Calculated properties

We ran HSE06 on Tl3NbP2Cl2 (Fmm2, orthorhombic) and found that its calculated smallest direct gap is 1.724 eV. We ran HSE06 on Ag2HgGeSOTe2 (P1, triclinic) (+1% biaxial strain in the (001) plane) and found that its calculated smallest direct gap is 0.306 eV.